| Compound | Symmetry | Case | Method | Remark | Theoretical band gap [eV] | lab value |
|---|---|---|---|---|---|---|
| C26H10F4S4 | P21/c | - | HSE06+D3(BJ) | - | 2.70 | - |
| Zr6C | P-31m | - | MS-PBEl | - | 0.00 | - |
| Ga4SbSe3 | I4/mmm | - | PBEsol | - | 0.00 | - |
| AlBN2 | P-4m2 | - | HSE06@PBE | - | 3.89 | - |
| Ta4RhNi | I422 | - | PBEsol | - | 0.00 | - |
| HfPtO4 | C2/m | - | r²SCAN+D3(BJ) | - | 1.60 | - |
| CuAl2-type Cr2B | - | - | HSE06 | - | 0.00 | band gap 0 eV (tetragonal, metallic, no gap) |
| Sn2CrTe2F2 | P-4m2 | +4.5% biaxial strain in the (001) plane, other dimensions held | r2SCAN | not the ground state | 0.00 | - |
| PtSnMoS6 | P3m1 | - | rMGGAC | - | 0.00 | - |
| CaRh3Ge2 | P6/mmm | -2% uniaxial strain along [0001] | HSE06 | - | 0.00 | - |
| ReTe2 | P-3m1 | - | r²SCAN+rVV10 | - | 0.00 | - |
| GaAl4AsSb4 | Imm2 | - | evGW0@PBEsol | - | 1.35 | - |